Calculated properties

* TiTa₄Re₅ (P4/mmm): PET-OMat-S (machine-learned potential) (remark: without LO-TO splitting) highest Γ-point phonon frequency 319 1/cm
* LaAu₂Li₂ (I4/mmm): DFT-PBEsol (remark: without LO-TO splitting) highest Γ-point phonon frequency 376 1/cm
* InPS₃ (Immm): DFT (LDA) (remark: doubtful: it relaxed to a cell whose proportions differ from the given one's by over 8%; without LO-TO splitting) highest Γ-point phonon frequency 626 1/cm
* Ti₈Rh (I4/mmm): MACE-MPA-0 (machine-learned potential) (remark: without LO-TO splitting) highest Γ-point phonon frequency 226 1/cm